Simulation summary

When Tm2MgTiO6 (space group P2_1/c) is calculated with r²SCAN+rVV10 (remark: 4f moments left out), the magnetization M is 0.00 μB per atom.
We ran r²SCAN, with independent particles on V5Si3 (space group I4/mcm) and found that its extinction coefficient k of the film at 193 nm is 1.93 and its 193 nm refractive index (RI) of the film is 2.26.